Calculated properties

Crystal, Space group, System, Theory, Remark, Result, lab value
KCuSe, P63/mmc, "As substituting for Se, 1 in 8", DFT-HSE06, doubtful, calculated largest Eg near the Fermi energy 1.116 eV, -
cubic stannic sulfide, Fd-3m, "Te substituting for S (Te_S), 1 in 32", DFT-HSE06, -, calculated largest Eg near the Fermi energy 1.701 eV; calculated ε(lowest unoccupied) − ε(highest occupied) 1.701 eV, "undoped SnS2 (2H, P-3m1): band gap 2.2 eV (indirect)"